Computed values

| formula | symmetry | case | theory | remark | result |
|---|---|---|---|---|---|
| amorphous In-Ga oxide (In:Ga = 1:1) | - | Ga atom (neighbours O at 1.81, 1.82 and 1.87 Å; H at 1.67 Å; nearest metal Ga at 3.01 Å; 1.67 Å from the defect) at interstitial H (charge -1; as H on metal; nearest metals Ga at 1.7 Å, In at 1.8 Å, Ga at 2.7 Å, In at 3.1 Å and Ga at 3.3 Å) | r2SCAN ΔSCF | not checked against measurements; a learned potential made the glass; usually not the lowest form at this charge; includes a lasting rearrangement of the glass; without the cell's charged background, about 0.2 eV higher per unit of positive charge | core-level Ga 2p binding-energy shift (relative to its element's mean in the defect-free film) -0.03 eV |
| gaseous NbCl5(NMe3) | - | name: pentachloro(trimethylamine)niobium | PBE0-D3(BJ)//ωB97X-D3(BJ) | not checked against measurements | vertical ionization energy 10.04 eV; adiabatic ionization energy (the cation is in loosely held pieces) 8.04 eV; vertical electron affinity 2.49 eV; adiabatic electron affinity 2.86 eV; anion vertical detachment energy 3.06 eV |
| AlN(10-10), with one NH2 on each top Al and one H on each top N | - | band of the Al-N stretch of NH2 bonded to Al (the higher in wavenumber of 2 such; one mode per cell) at the reacting site before the step N-H* + MoO2Cl2 → N-MoO2Cl* + HCl, 0.9 nm² cell | rev-vdW-DF2 | less sure, as it couples to atoms that were held | harmonic wavenumber 744 cm-1 |
| cubic diamond (C) | - | S–C complex (S(C)–C(i)), q = +1, S = 1/2, approximately C1 symmetry | r2SCAN on HSE06 geometries | - | net spin on all the C atoms 0.99 electrons; net spin on all the S atoms 0.01 electrons |
| pristine (111) facet of Ni | - | ordered monolayer of the phosphonic acid C12H27O3P (R-PO(OH)2 → RPO3* + H2, R = dodecyl), 3.21 molecules/nm², 1 per cell | BEEF-vdW on rev-vdW-DF2 geometries | this kind of calculation missed its lab check; such changes were mostly too negative | change in work function on coating -0.71 eV |
| monoclinic HfO2 | P21/c | Ba on Hf's site next to Nb on Hf's site, charge -2, spin 1/2, about C1 symmetry, nucleus: O with 1 Hf at 1.99 Å, 1 Nb at 1.99 Å and 1 Ba at 2.55 Å, 1.99 Å from the atom with the most spin | r2SCAN on HSE06 geometries | - | net spin on the atom (in its Voronoi cell) 0.044 electrons |
| non-crystalline Ta2O5 | - | reaction Ta-O + CH3OH → Ta-OCH3 + H-O of one molecule with one Ta-O bond, attack on Ta bonded to 6 O, cleaving one typical 2.03 Å bond to O that links 3 Ta, at 130° and 135° to that bond | rev-vdW-DF2 on r2SCAN+rVV10 geometries | barely checked against measurements; a learned potential made the glass; other bonds change too; probably about 0.2 eV too low, to judge by coupled cluster on molecules; the search is unsure in glasses with a metal; includes the molecule's move from another atom, where it may react more easily; the attacked bond doesn't fully break | activation barrier (from the molecule's lowest state beside the bond) 1.47 eV |
| hydroxylated bixbyite In2O3(111), with 3.4 bridging OH per nm² | - | surface In atom (bonded to 5 O, and to N of the adsorbate; 1.1 Å below the adsorbate-free surface's top heavy atom) beside the adsorbed product of the step O-Sn(NMe2)3* + H2O → O-Sn(NMe2)2(OH)* + HNMe2 (earlier: Sn(NMe2)4 binds at O-H and loses NMe2 as HNMe2), coverage 0.56 per nm² | r2SCAN on r2SCAN+rVV10 geometries | the product may have lower forms | Bader charge of In (ground state) 1.90 e; Bader charge of In (with the core hole, counting its charge) 2.30 e |